| crystal | experiment | theory | remark | result |
|---|---|---|---|---|
| SiGe (110) contacted by YNi | - | r2SCAN with HSE06 band edges | this method failed its lab check | Schottky barrier Φ_n 0.60 eV; Schottky barrier Φ_p 0.44 eV |
| Ag(001) on InTaO4(010) (wolframite structure) | - | r2SCAN+rVV10 with HSE06 band edges | - | Schottky barrier Φ_n 2.09 eV |
| Ni2In on H-terminated diamond(111) | - | r2SCAN with HSE06 band edges | this method failed its lab check | Schottky barrier Φ_n 4.73 eV; Schottky barrier Φ_p 0.57 eV |
| Im-3m Ta(110) on R-3 Zn2SiO4(21-31) | - | r2SCAN+rVV10 with HSE06 band edges | this method failed a lab check: a barrier's change between two metals on one substrate | Schottky barrier Φ_n 0.49 eV; Schottky barrier Φ_p 4.36 eV |
| interface between TiN (001) and YOF (0001) (rhombohedral oxyfluoride type) | - | r2SCAN+rVV10 with HSE06 band edges | - | Schottky barrier Φ_n 1.61 eV |
| Ru2Si on Si(110) | - | r2SCAN with HSE06 band edges | this method failed its lab check | Schottky barrier Φ_n 0.70 eV; Schottky barrier Φ_p 0.41 eV |
| AlGaN₂ (101̄0) contacted by TaV₂ | - | r2SCAN with HSE06 band edges | this method failed its lab check | Schottky barrier Φ_n 1.16 eV; Schottky barrier Φ_p 3.02 eV |
| Pd (111)/ML arsenene junction | - | r2SCAN+rVV10 with HSE06 band edges | this method failed a lab check: a barrier's change between two contacts, against spectra | Schottky barrier Φ_n 1.005 eV; Schottky barrier Φ_p 1.10 eV |
| 3C-SiC (100) contacted by PdSn | - | r2SCAN with HSE06 band edges | this method failed its lab check | Schottky barrier Φ_n 0.60 eV; Schottky barrier Φ_p 1.62 eV |
| Bi (011̄2)/ML ZrS₃ junction | - | r2SCAN+rVV10 with HSE06 band edges | this method failed a lab check: a barrier's change between two contacts, against spectra | Schottky barrier Φ_n 0.113 eV; Schottky barrier Φ_p 1.911 eV |
| CoSi (110) [P2₁3] contact to SrO (100) [Fm3̄m] | - | r2SCAN+rVV10 with HSE06 band edges | this method failed a lab check: a barrier's change between two metals on one substrate | Schottky barrier Φ_n 1.86 eV; Schottky barrier Φ_p 2.91 eV |
| amorphous BaO on 4H-SiC | - | r2SCAN with hybrid band edges | a learned potential made the glass; this method failed a lab check: barrier for electrons | CBO (BaO − 4H-SiC) -0.104 eV |
| P63/mmc Ta3AlC2(0001) on P21/c La2SiO5(010) | - | r2SCAN+rVV10 with HSE06 band edges | this method failed a lab check: a barrier's change between two metals on one substrate | Schottky barrier Φ_n 2.11 eV; Schottky barrier Φ_p 4.13 eV |
| AlGaAs₂ (001) contacted by PdGe | - | r2SCAN with HSE06 band edges | this method failed a lab check: a barrier's change between two contacts on one III–V crystal; this method failed a lab check: a barrier's change between two nitrides or other such compounds on Si or Ge | Schottky barrier Φ_n 0.95 eV; Schottky barrier Φ_p 0.79 eV |
| AlGaN₂ (0001̄) contacted by ZrB₁₂ | - | r2SCAN with HSE06 band edges | this method failed its lab check | Schottky barrier Φ_n 0.74 eV; Schottky barrier Φ_p 3.44 eV |
| Ga₂AsP (110) contacted by TiSi | - | r2SCAN with HSE06 band edges | this method failed a lab check: a barrier's change between two contacts on one III–V crystal; this method failed a lab check: a barrier's change between two nitrides or other such compounds on Si or Ge | Schottky barrier Φ_n 0.85 eV; Schottky barrier Φ_p 0.96 eV |
| PtSn (101̄1) [P6₃/mmc] contact to LaNbO₄ (221̄) [C2/c] | - | r2SCAN+rVV10 with HSE06 band edges | this method failed a lab check: a barrier's change between two metals on one substrate | Schottky barrier Φ_n 1.69 eV; Schottky barrier Φ_p 3.57 eV |
| interface between Au (001) and LiF (001) (rock salt type) | - | r2SCAN+rVV10 with HSE06 band edges | - | Schottky barrier Φ_n 7.01 eV |
| AlGaN₂ (0001) contacted by PtTe₂ | - | r2SCAN with HSE06 band edges | this method failed its lab check | Schottky barrier Φ_n 0.90 eV; Schottky barrier Φ_p 3.29 eV |
| amorphous Be0.9Ge0.1O1.1 on 4H-SiC | - | r2SCAN with hybrid band edges | a learned potential made the glass; this method failed a lab check: barrier for electrons | CBO (Be₀.₉Ge₀.₁O₁.₁ − 4H-SiC) 1.657 eV |
| Fm-3m VN(100) on Fm-3m CrN(100) | - | r2SCAN+rVV10 with HSE06 band edges | this method failed a lab check: a barrier's change between two metals on one substrate | Schottky barrier Φ_n 0.38 eV; Schottky barrier Φ_p 1.24 eV |
| interface between Pd (111) and Ga₂O₃ (112̄0) (corundum structure) | Pd on Ga2O3 (β): Schottky barrier for electrons = 1.27 eV (single crystal, (010) face, 300 K, internal photoemission) | r2SCAN+rVV10 with HSE06 band edges | - | Schottky barrier Φ_n 1.12 eV |
| V (110) [Im3̄m] contact to Ca₂Ge (011) [Pnma] | - | r2SCAN+rVV10 with HSE06 band edges | this method failed a lab check: a barrier's change between two metals on one substrate | Schottky barrier Φ_n 0.54 eV; Schottky barrier Φ_p 0.16 eV |
| 6H-SiC (0001̄) contacted by WP₂ | - | r2SCAN with HSE06 band edges | this method failed its lab check | Schottky barrier Φ_n 1.54 eV; Schottky barrier Φ_p 1.37 eV |
| Pt(111) on SnO2-ended BaSnO3(001) (cubic perovskite structure) | - | r2SCAN+rVV10 with HSE06 band edges | - | Schottky barrier Φ_n 0.64 eV |
| ZnO (0001) contacted by TiRu | - | r2SCAN with HSE06 band edges | this method failed its lab check | Schottky barrier Φ_n -1.13 eV; Schottky barrier Φ_p 3.63 eV |
| 6H-SiC (0001̄) contacted by FeB₄ | - | r2SCAN with HSE06 band edges | this method failed its lab check | Schottky barrier Φ_n 1.10 eV; Schottky barrier Φ_p 1.80 eV |
| W₅Si₃ (110) [I4/mcm] contact to AlInAs₂ (100) [P4̄m2] [zincblende (110)] | - | r2SCAN+rVV10 with HSE06 band edges | this method failed a lab check: a barrier's change between two metals on one substrate | Schottky barrier Φ_n 0.39 eV; Schottky barrier Φ_p 1.01 eV |
| Si (110) contacted by Pd₃P | - | r2SCAN with HSE06 band edges | this method failed its lab check | Schottky barrier Φ_n 0.57 eV; Schottky barrier Φ_p 0.55 eV |
| Nb₃Au (100) [Pm3̄n] contact to C (100) [Fd3̄m] | - | r2SCAN+rVV10 with HSE06 band edges | this method failed a lab check: a barrier's change between two metals on one substrate | Schottky barrier Φ_n 3.70 eV; Schottky barrier Φ_p 1.61 eV |
| Nb₂Se (001) [C2/m] contact to Zr₃N₄ (101) [Pnma] | - | r2SCAN+rVV10 with HSE06 band edges | this method failed a lab check: a barrier's change between two metals on one substrate | Schottky barrier Φ_n 0.27 eV; Schottky barrier Φ_p 1.68 eV |
| Si (110) contacted by PtSi, with interfacial O | - | r2SCAN with HSE06 band edges | this method failed its lab check | Schottky barrier Φ_n 0.70 eV; Schottky barrier Φ_p 0.42 eV |